HSE06 predicts that the Ca–Li complex (Ca_Al–Li_Al) in w-AlN (charge 0, spin 1/2, about C1 symmetry, nucleus: N with 1 N at 1.39 Å, 2 Al at 1.99 to 2.01 Å, 1 Li at 2.04 Å and 1 Ca at 2.48 Å, with the most spin) (remark: the sign means little, as η is near 1) has a ¹⁴N quadrupole coupling constant e²qQ/h of -3.89 MHz and an asymmetry parameter η of 0.91. r2SCAN on HSE06 geometries gives the O–vacancy complex (O_N–V_B) in c-BN (charge -1, spin 1/2, about Cs symmetry, nucleus: N with 3 B at 1.51 to 1.52 Å, with the most spin) a ¹⁴N quadrupole coupling constant e²qQ/h of 1.72 MHz and a Voronoi spin population of the atom of 0.567 electrons.